crystal	space group	system	functional	remark	substitution energy [eV]
intermetallic IrRhCoAl$_3$	P4mm	substitutional Ag impurity at the Ir site, on 1 of 4 sublattice sites	r2SCAN	-	2.44
cubic Laves phase TiCr$_2$	-	substitutional As impurity at the Cr site, on 1 of 16 sublattice sites	LDA	doubtful: it includes the strain energy of another functional's geometry	-1.10
intermetallic InAl$_5$	P4/mmm	substitutional Ge impurity at the Al site (site 1 of 3), on 1 of 20 sublattice sites	r2SCAN+SOC	-	0.51
intermetallic IrGa$_4$Al	I4/mcm	substitutional Li impurity at the Ga site, on 1 of 16 sublattice sites	SevenNet-l3i5 (machine-learned potential)	-	-0.58
Ba2PtPd3Ga4	C222	Ag substituting for Pd (5-fold site), 1 in 9	PET-OMat-S (machine-learned potential)	-	0.99
gamma-MoC	P-6m2	Sb substituting for Mo, 1 in 18	PBEsol	-	5.73
In$_6$Al$_2$P$_5$Sb$_3$	Pm	substitutional Ga impurity at the In site (site 5 of 6), on 1 of 12 sublattice sites	HSE06	-	0.10
intermetallic RhSn$_2$	Fm$\bar{3}$m	substitutional Al impurity at the Sn site, on 1 of 16 sublattice sites	PBEsol	-	-0.14
CuAu-type NbIr	-	substitutional Bi impurity at the Ir site, on 1 of 16 sublattice sites	PBEsol	doubtful	1.72
AgCdInSe$_3$ (silver cadmium indium selenide)	Cm	substitutional Na impurity at the Cd site, on 1 of 6 sublattice sites	PET-OMat-S+D3(BJ) (machine-learned potential)	-	-0.28
Sc$_2$GaAl$_3$N$_6$ (scandium gallium aluminum nitride)	P4mm	substitutional Ca impurity at the Sc site (site 1 of 2), on 1 of 8 sublattice sites	SCAN+rVV10	doubtful: it includes the strain energy of another functional's geometry	4.47
L12 PdCu$_3$	-	substitutional Ta impurity at the Cu site, on 1 of 24 sublattice sites	HSE06	doubtful: it includes the strain energy of another functional's geometry	-0.12
ordered Cs$_2$S$_{0.5}$Se$_{0.5}$	R$\bar{3}$m	substitutional Te impurity at the S site, on 1 of 4 sublattice sites	HSE06	doubtful: it includes the strain energy of another functional's geometry	-0.05
Pt2AgSn4	R-3m	Sb substituting for Sn (4-fold site), 1 in 16	LDA	doubtful: it includes the strain energy of another functional's geometry	0.35
L21 ZrCo$_2$Al	-	substitutional Ga impurity at the Al site, on 1 of 8 sublattice sites	PBEsol	-	0.23
hexagonal close-packed aluminum	-	Pb on a lattice site, on 1 of 48 sublattice sites	AM05	doubtful	1.46
intermetallic MgZrIrCo	F$\bar{4}$3m	substitutional Ni impurity at the Co site, on 1 of 8 sublattice sites	HSE06	doubtful: it includes the strain energy of another functional's geometry	-5.12
RbNbS$_3$ (rubidium niobium sulfide)	Cm	substitutional As impurity at the S site (site 3 of 4), on 1 of 18 sublattice sites	HSE06	-	1.79
In$_4$Ga$_3$AlN$_8$ (indium gallium aluminum nitride)	Cmm2	substitutional Pb impurity at the In site (site 3 of 3), on 1 of 8 sublattice sites	PET-MAD-S 1.6 (machine-learned potential)	-	1.81
Ti$_8$C$_5$ (titanium carbide)	R$\bar{3}$m	substitutional S impurity at the C site (site 3 of 3), on 1 of 10 sublattice sites	r2SCAN+D3(BJ)	-	-0.05
In6GaBi	P4/mmm	Sn substituting for In (next to 4 Ga and 8 In), 1 in 24	r2SCAN	doubtful: the k-mesh, or the interpolation on it, may be too coarse	0.48
BaCrS$_2$ (barium chromium sulfide)	P4/nmm	substitutional Cs impurity at the Ba site, on 1 of 8 sublattice sites	PET-OMat-S (machine-learned potential)	-	1.74
Cs2PbPdCl6	Fm-3m	Pt substituting for Pd, 1 in 4	HSE06	doubtful: it includes the strain energy of another functional's geometry	0.67
K2NiF4-type Ba$_2$ZrO$_4$	-	substitutional W impurity at the Zr site, on 1 of 5 sublattice sites	HSE06	doubtful: it includes the strain energy of another functional's geometry	5.43
intermetallic La$_2$AuIn$_8$	P4/mmm	substitutional Gd impurity at the La site, on 1 of 8 sublattice sites	PBEsol	-	0.22
intermetallic AgAl$_4$	C2/m	substitutional Si impurity at the Al site, on 1 of 24 sublattice sites	PBEsol	-	0.44
chalcopyrite cadmium tin arsenide	-	substitutional Mo impurity at the Cd site, on 1 of 8 sublattice sites	HSE06	-	2.44
Sc$_3$GaAl$_4$N$_8$ (scandium gallium aluminum nitride)	Cm	substitutional Ti impurity at the Sc site (site 1 of 3), on 1 of 6 sublattice sites	MACE-MPA-0+D3(BJ) (machine-learned potential)	-	0.36
ZrSn$_2$Se$_6$ (zirconium tin selenide)	-	substitutional P impurity at the Se site in a sheet, on 1 of 24 sublattice sites	HSE06	-	2.31
TaMoN (tantalum molybdenum nitride)	P4/nmm	substitutional In impurity at the Mo site, on 1 of 8 sublattice sites	MACE-MPA-0 (machine-learned potential)	-	1.96
beta-lead dioxide	P4$_2$/mnm	substitutional Al impurity at the Pb site, on 1 of 8 sublattice sites	PET-OMat-S (machine-learned potential)	-	-3.19
In8PAs3Sb4	Pmm2	Sn substituting for In (site 8 of 8), 1 in 16	MACE-MPA-0 (machine-learned potential)	-	0.52